We ran r2SCAN+rVV10 on HoMg(110) (Pm3̄m) on a BaGeF₆(112̄0) (R3̄m) substrate and found that its smallest cross-interface atomic separation is 2.00 angstrom and its interfacial dipole energy is 0.548 eV.

We ran DFT-r2SCAN on Mo₉Ni₇P₆ (No. 2) and found that its net magnetization is 0.00 μB/atom.

We ran HSE06 with r2SCAN's spin-orbit shift on the 2D heterostructure PbI₂/InSe and found that its calculated bandgap of the bottom layer is 2.39 eV and its calculated bandgap of the top layer is 2.54 eV.

When a film of Cu₃Au(111) on polar orthorhombic hafnia-structured HfO₂(210) is calculated with r2SCAN+rVV10 with HSE06 band edges, the electron Schottky barrier is 2.81 eV.

We ran r2SCAN+rVV10 with HSE06 band edges on In2Se3-up on PbI2 (remark: this method failed a lab check: barrier for holes) and found that its ΔEv (bottom layer relative to the top layer) is 0.0590 eV.

We ran r2SCAN+rVV10 on Pm-3m ZrIr3(110) on Pm-3m SrTiO3(100), fit 4 (remark: this method failed a lab check: work of separation) and found that its work of separation (WoS) is 2.19 J/m².

When TeO₂(101) (P4₁2₁2) on a SeO₂(100) (P4₂/mbc) substrate is calculated with r2SCAN+rVV10, the work of separation (WoS) is 0.227 J/m², the smallest cross-interface atomic separation is 2.55 angstrom and the interfacial dipole energy is 0.234 eV.

When MgS(100) (Fm3̄m)/In₂S₃(001) (I4₁/amd) is calculated with r2SCAN+rVV10 with HSE06 band edges, the ΔEv (film relative to the substrate) is 0.235 eV and the ΔEc (film relative to the substrate) is 2.14 eV.

We ran r2SCAN+rVV10 with HSE06 band edges on DyH₂(111) (Fm3̄m) on top of CaHCl(001) (P4/nmm) (remark: this method failed a lab check: a barrier's change between two metals on one substrate; 4f levels left out) and found that its electron Schottky barrier is 0.355 eV and its hole Schottky barrier is 4.57 eV.

When ZrB₁₂(100) (Fm3̄m) on a TiAl₃(112) (I4/mmm) substrate is calculated with r2SCAN+rVV10, the work of separation (WoS) is 3.78 J/m², the smallest cross-interface atomic separation is 2.17 angstrom and the contact potential difference (CPD) is 0.635 eV.

When Fm-3m PbSe(111) on P-3c1 Mg4Nb2O9(0001) is calculated with r2SCAN+rVV10, the work of separation (WoS) is 0.779 J/m², the smallest cross-interface atomic separation is 2.59 angstrom and the interfacial dipole energy is 0.732 eV.

We ran r2SCAN+rVV10 with HSE06 band edges on CaTiO₃(010) (Pnma)/Bi₂TeO₆(010) (Cmce) and found that its ΔEv (film relative to the substrate) is -0.0958 eV and its ΔEc (film relative to the substrate) is 0.865 eV.

We ran r2SCAN+rVV10 on Cu(111) (Fm3̄m) on a RbLaO₂(0001) (R3̄m) substrate and found that its smallest cross-interface atomic separation is 3.30 angstrom and its interfacial dipole energy is 3.22 eV.

We ran r2SCAN+rVV10 on the Sn(101)/single-layer MoSSe (Se side down) junction and found that its work of adhesion W_adh for rigid separation is 0.381 J/m², its vertical separation dz at the interface is 3.13 angstrom, its WF of the contact is 4.39 eV and its shift of the vacuum level caused by the 2D overlayer is 0.900 eV.

When the (115) surface of Ti2GaGe3 (Amm2) is calculated with DFT-r2SCAN, the surface energy σ is 1.38 J/m².

When Cu₂SiSe₃(010) (Cc) on a RbDyO₂(101̄4) (R3̄m) substrate is calculated with r2SCAN+rVV10, the work of separation (WoS) is 0.887 J/m², the smallest cross-interface atomic separation is 1.62 angstrom and the interfacial dipole energy is 2.62 eV.